DFT results

With r²SCAN, we obtain for trigonal Hf2CoCuGe2 (space group P3m1, No. 156) an elastic constant (C11) of 285 GPa, an elastic constant (C12) of 120 GPa, an elastic constant (C13) of 91.3 GPa, an elastic constant (C33) of 233 GPa, an elastic constant (C44) of 104 GPa and an elastic constant (C14) of 5.0 GPa. Calculations on monoclinic V2Pd3Pt4 (space group C2/m, No. 12) with r²SCAN yield an elastic constant (C46) of 6.1 GPa. Calculations on trigonal Sr6PdPt2 (space group P-31m, No. 162) with r²SCAN yield an elastic constant (C11) of 44.4 GPa, an elastic constant (C12) of 20.6 GPa, an elastic constant (C13) of 20.4 GPa, an elastic constant (C33) of 46.3 GPa, an elastic constant (C44) of 14.0 GPa and an elastic constant (C15) of -1.4 GPa. Calculations on monoclinic Ba2ZnV2O8 (space group P21/c, No. 14) with r²SCAN yield an elastic constant (C44) of 30.4 GPa, an elastic constant (C55) of 38.2 GPa, an elastic constant (C66) of 28.8 GPa, an elastic constant (C15) of 1.6 GPa, an elastic constant (C25) of -3.6 GPa and an elastic constant (C35) of -2.5 GPa.